DFT results

MACE-MPA-0 (machine-learned potential) gives the lead chromium oxide PbCrO4 (Cmmm) a VRH shear modulus G of 48.65 GPa and a Hill-averaged Young's modulus of 131.3 GPa.